With r2SCAN+rVV10, we obtain for Ta(NMe2)5 adsorbed on hydroxylated rutile SnO2(110), with 4.7 terminal OH and 4.7 bridging OH per nm² (coverage 0.78 per nm², intact) (remark: the gap nearly closes, so it's sensitive to the cell and method) a d_min(Ta_ads···O_surf), nonbonded of 3.69 Å and a largest Δd(Ta-N) on adsorption of 0.020 Å.